DFT results

HfSnBr6 (P-31c); r2SCAN+rVV10 shifted to the HSE06 gap; lowest photon energy with direct absorption coefficient α_dir ≥ 1 μm⁻¹: 3.48 eV; calculated absorption onset relative to the band gap: 0.04 eV; lowest photon energy with direct absorption coefficient α_dir ≥ 10 μm⁻¹: 3.48 eV; α at 589 nm (direct transitions only): 0.00 per μm; theoretical maximum power conversion efficiency of a 0.5 μm thick solar cell from direct absorption: 1.4 %
La2RbC6O6N6Cl (P6_3/m); r2SCAN; dE_g/dP: 41.0 meV/GPa; calculated derivative of the band gap with respect to ln V: -2.07 eV; bulk modulus: 50.5 GPa
WHgO3F2 (P2_1/m); r2SCAN+SOC; spin-orbit-induced spin splitting in the valence band: 0.00 meV; valence-band spin-splitting coefficient α: 0.00 eV Å; spin-orbit-induced spin splitting in the conduction band: 0.00 meV; conduction-band spin-splitting constant α: 0.00 eV Å
NiCaRb2Cl6 (R-3m); r2SCAN+U+rVV10; mean Rb Bader volume: 29.0 Å3; mean Ca Bader volume: 12.3 Å3; mean Ni Bader volume: 10.1 Å3; mean Cl Bader volume: 31.2 Å3
FeSc3Ge3 (C2/m); r2SCAN; K0: 100 GPa
MnCs2SiSe4 (Fddd); r2SCAN+rVV10; occupation n_5p per Cs atom: 6.0; VBM-referenced center of mass of the occupied Cs 5p partial DOS: -8.52 eV; occupation n_3d per Mn atom: 5.4; VBM-referenced center of mass of the occupied Mn 3d partial DOS: -2.52 eV; occupation n_3p per Si atom: 2.3; occupation n_4p per Se atom: 4.8
AgYF4 (P4/mmm); r2SCAN shifted to the HSE06 gap; lowest photon energy with direct absorption coefficient α_dir ≥ 1 μm⁻¹: 6.00 eV; calculated absorption onset relative to the band gap: 1.23 eV; lowest photon energy with direct absorption coefficient α_dir ≥ 10 μm⁻¹: 7.84 eV; α at 589 nm (direct transitions only): 0.00 per μm; theoretical maximum power conversion efficiency of a 0.5 μm thick solar cell from direct absorption: 0.0 %
Zn3Pt4MgSr2 (P-4m2); r2SCAN; elastic tensor component C11: 133 GPa; elastic tensor component C12: 55.6 GPa; elastic tensor component C13: 83.9 GPa; elastic tensor component C33: 141 GPa; elastic tensor component C44: 34.0 GPa; elastic tensor component C66: 30.6 GPa
Sc4TiRh5 (P4/mmm); r2SCAN; principal EFG component Vzz at the Ti site: 0.73 ×10²¹ V/m²; titanium electric field gradient (EFG) asymmetry parameter: 0.00; magnitude of the Ti quadrupole coupling constant: 4.37 MHz; position of the highest-frequency peak in the titanium NQR spectrum: 0.937 MHz
CdCu2BaF8 (I422); r2SCAN; formation energy from the elements: -2.58 eV atom⁻¹
Co8Mn4GeSi3 (R-3m); r2SCAN; K0: 231 GPa
TiLaP2 (R-3m); r2SCAN; volume per atom: 20.7 Å3/atom